DFT results

LDA predicts that ScTiPt2 (Pmma) has a near-Fermi-level density of states (DOS, window half-width ≈ 0.2 eV) of 0.813 states/eV per atom.
PBEsol gives tetragonal LuGeS (P4/nmm) a near-Fermi-level density of states (DOS, window half-width ≈ 0.2 eV) of 0.302 states/eV per atom, a G_H of 61.19 GPa, an isotropic Young's modulus in the Voigt–Reuss–Hill (VRH) scheme of 150.2 GPa, an elastic tensor component C11 of 194.9 GPa, an elastic tensor component C12 of 60.12 GPa and an elastic tensor component C13 of 37.31 GPa.